DFT results

formula, symmetry, case, theory, remark, distance from Fe to C (the 2nd to 3rd nearest C among the neighbors of Fe and of its starting site) [Å], stretching force constant between Fe and C (the 2nd to 3rd nearest C among the neighbors of Fe and of its starting site) [eV/Å²], distance from Fe to Si (the 4th nearest Si among the neighbors of Fe and of its starting site) [Å], stretching force constant between Fe and Si (the 4th nearest Si among the neighbors of Fe and of its starting site) [eV/Å²]
4H-SiC, P63mc, "iron atom occupying a carbon lattice site, 4H, C(k) site, q = +2, 2 unpaired electrons, off-center Fe", HSE, "from a small supercell, whose images affect the defect strongly", 2.34, 1.6, 2.75, -0.2